First-principles data

With HISS, we obtain for fluorine incorporated in place of oxygen in an amorphous In-Ga-O network (In-to-Ga ratio of 2 to 1) (nearest neighbors of the original O atom: Ga (1.85 Å), In (2.17 Å), In (2.18 Å), Ga (2.23 Å)) (remark: a learned potential made the glass; not checked against measurements; one site in one model) a transition level below conduction band (+1/-1) of -0.63 eV.
With hybrid DFT (HSE06), we obtain for wurtzite GaN doped with 16.7% Gd on the cation sites (stress-free, Ga₄₀Gd₈N₄₈ SQS supercell, one configuration, monodomain) (remark: not checked against measurements) a piezoelectric constant e33 of 1.19 C/m², a piezoelectric constant e31 of -0.53 C/m², a piezoelectric constant e15 of -0.32 C/m² and a piezoelectric constant e31,f of a clamped film of -0.98 C/m².
With binary-encounter-Bethe (BEB) theory on Hartree-Fock orbitals with an ωB97M-V threshold, we obtain for gaseous [LiCl]2 (name: lithium chloride dimer) (remark: not checked against measurements) a total electron-impact ionization cross section at 100 eV of 9.26 Å², a total electron-impact ionization cross section at 200 eV of 6.97 Å², a total electron-impact ionization cross section at 500 eV of 3.93 Å² and a total electron-impact ionization cross section at 1000 eV of 2.35 Å².
Calculations on r-TiAl₂ (geometry optimized at the r²SCAN level) with LAK yield a product ρλ of resistivity and mean free path (constant mean free path, along a) of 17.0 ×10⁻¹⁶ Ω m², a product ρλ of resistivity and mean free path (constant mean free path, along c) of 37.0 ×10⁻¹⁶ Ω m² and a product ρλ of resistivity and mean free path (constant mean free path, from the conductivity's mean over directions) of 20.8 ×10⁻¹⁶ Ω m².
Calculations on interstitial As in 3C-SiC (F-43m) (charge +5, no free-carrier scattering) with HSE06 (partly with r2SCAN force constants) + T-matrix and Boltzmann transport (remark: the same calculation in r2SCAN missed its lab check on dopants that give free carriers; the defect's scattering is probably a little low; may not be converged in the phonon mesh) yield a threshold defect concentration (lowering the lattice thermal conductivity at 300 K by 10%) of 2.5e+18 cm⁻³ and a threshold defect concentration (lowering the lattice thermal conductivity at 300 K by 50%) of 4e+19 cm⁻³.
Calculations on gaseous Ta(NtBu)(NEtMe) (name: (tert-butylimido)(ethylmethylamido)tantalum) with ωB97M-V//ωB97X-D3(BJ) (remark: not checked against measurements) yield a vertical ionization energy of 6.17 eV, an adiabatic ionization energy (the cation is rearranged) of 5.86 eV, a vertical electron affinity of 0.36 eV and an adiabatic electron affinity of 0.70 eV.
With r2SCAN+rVV10, we obtain for the layered hexagonal polymorph of GaN (kept unbuckled) with scandium on 41.7% of all metal sites and every other basal plane left dopant-free (Ga₂₈Sc₂₀N₄₈ periodic cell, no epitaxial constraint, relaxed lattice) a lattice constant a of 3.505 Å and a lattice constant c of 4.480 Å.
With DFT (PBEsol), we obtain for the band of the skeletal bend at Mo bonded to Cl, Ge and two O (one mode per cell) at the reacting site after the step Ge-H* + MoO2Cl2 → Ge-MoO2Cl* + HCl on H-saturated Ge(100)-2×1 (two H per dimer, one on each Ge) (1.3 nm² supercell) (remark: not checked against measurements; the product may have lower forms; rough, from few k-points) an infrared intensity (per cell, summed over both in-plane directions) of 9.6 km/mol.